First-principles data

compound	space group	case	theory	remark	γ$_{surf}$ [J/m²]
(210)-oriented NdLuSc$_{2}$O$_{6}$ surface	Pmc2$_{1}$	-	DFT-r2SCAN	-	1.6
(100)-oriented La$_{6}$In$_{2}$B surface	Fm-3m	-	DFT-r2SCAN	-	0.8
BaBi3O4SeI	C2/m	(10-1) surface	DFT-r2SCAN	-	0.3
(041)-oriented PtZn$_{4}$ surface	Cm	-	DFT-r2SCAN	-	1.1
YCuZn4	P-6m2	(30-31) surface	DFT-PBEsol	-	1.5
zinc-blende GaSb	F-43m	(331) surface	r²SCAN+rVV10	may be polar	0.8
(210)-oriented Ba$_{2}$HgTaO$_{6}$ surface	Fm-3m	-	DFT-r2SCAN	-	0.8
(20-3)-oriented Zr$_{6}$Ti$_{2}$Re surface	C2/m	-	DFT-r2SCAN	-	1.9
(110)-oriented BaSiO$_{3}$ surface	C2/c	-	DFT-r2SCAN	-	0.7
(103)-oriented ordered ZnSb$_{1.5}$As$_{0.5}$ surface	P4$_{1}$	-	DFT-r2SCAN	may be polar	0.5
(10-1)-oriented Li$_{2}$SiO$_{3}$ surface	C2/m	-	DFT-r2SCAN	-	0.8
(001)-oriented CaNiCo$_{2}$O$_{6}$ surface	C2/m	spin polarisation off	r²SCAN+rVV10	-	1.4
(100)-oriented Li$_{2}$CuVS$_{4}$ surface	P-42m	-	DFT-r2SCAN	may be polar	0.5
(103)-oriented Ta$_{3}$Re surface	P4/mmm	-	DFT-r2SCAN	-	3.1
Zr4N5	C2/m	(101) surface	DFT-PBEsol	-	1.4
(11-20)-oriented CaTiO$_{3}$ surface	R3c	-	DFT-r2SCAN	-	1.2
(111)-oriented Li$_{2}$PdAg surface	Fm-3m	-	DFT-r2SCAN	-	0.9
MgGeAs2	Pna21	(010) surface	DFT-r2SCAN	-	0.6
(111)-oriented PdSeS surface	Cc	-	r²SCAN+rVV10	may be polar	0.9
(211)-oriented inverse spinel NiGa$_{2}$O$_{4}$ surface	Imma	-	r²SCAN+U	may be polar	1.7
(001)-oriented Pa$_{2}$Si$_{2}$O$_{9}$ surface	Pmmn	-	DFT-r2SCAN	-	0.8
(10-1)-oriented In$_{4}$Al$_{15}$BAs$_{20}$ surface	P1	-	r²SCAN+rVV10	-	0.8
(11-2)-oriented Cr$_{2}$TiO$_{5}$ surface	C2/c	-	r²SCAN+U	-	1.5
(11-23)-oriented TmBiO$_{3}$ surface	R3c	-	DFT-r2SCAN	-	1.0
(100)-oriented Ga$_{6}$O$_{3}$N$_{4}$ surface	Imm2	-	DFT-r2SCAN	-	1.5
CsCuGeSe3	P4212	(100) surface	DFT-r2SCAN	-	0.1
(11-20)-oriented Cu$_{3}$Mg$_{2}$SbO$_{6}$ surface	R-3c	-	DFT-r2SCAN	-	1.1
(3-1-21)-oriented Pb$_{3}$Bi$_{4}$O$_{9}$ surface	R3	-	DFT-r2SCAN	-	0.2
B6TeO12	R-3	(02-21) surface	DFT-r2SCAN	-	0.3
(001)-oriented Cs$_{4}$Ba$_{3}$Bi(CO$_{3}$)$_{4}$SeF$_{3}$ surface	Pmm2	-	r²SCAN+rVV10	-	0.4
(310)-oriented BaPd$_{5}$Sb$_{4}$ surface	I-4	-	DFT-PBEsol	-	0.6
(013)-oriented Ir$_{2}$Al$_{3}$ surface	Immm	-	DFT-r2SCAN	-	1.8